The (Al_Si + V_O) complex in alpha-quartz silicon dioxide (charge state +1) was studied in r2SCAN, where its Bader charge of Si (one atom 3.3 Å from the defect's centre) equals 3.23 e, its Bader charge of O (one atom 3.6 Å from the defect's centre) equals -1.61 e, its Bader charge of Si (one atom 3.8 Å from the defect's centre) equals 3.23 e, its Bader charge of O (one atom 4.1 Å from the defect's centre) equals -1.66 e, its Bader charge of Si (one atom 4.2 Å from the defect's centre) equals 3.22 e and its Bader charge of O (one atom 4.8 Å from the defect's centre) equals -1.61 e. A surface Si atom (bonded to 3 Si, and to C of the adsorbate; 0.5 Å below the adsorbate-free surface's top heavy atom) beside reacted CF3COOH (split into C2F3O2 (on Si) and H (on Si)) on bare Si(100), with buckled dimers (p(2×2)) (coverage 0.85 per nm²) was studied in r²SCAN on r²SCAN+rVV10 geometries (remark: other products may be lower), where its Bader charge of Si (ground state) equals 0.34 e and its Bader charge of Si (with the core hole, counting its charge) equals -0.93 e. Within r²SCAN on r²SCAN+rVV10 geometries, a surface Si atom (bonded to 3 N, and to O of the adsorbate; 2.3 Å below the adsorbate-free surface's top heavy atom) beside reacted Mo(CO)6 (turned into C6H2MoNO6 (with NH2 from the slab, on Si)) on amorphous Si3N4 with 4.3 NH2 and 4.3 NH per nm² (coverage 0.86 per nm²) (remark: one small patch, and a learned potential made the glass; the surface is metastable, as it has a lower form; other products may be lower) is found to have a Bader charge of Si (ground state) of 3.13 e and a Bader charge of Si (with the core hole, counting its charge) of 3.20 e.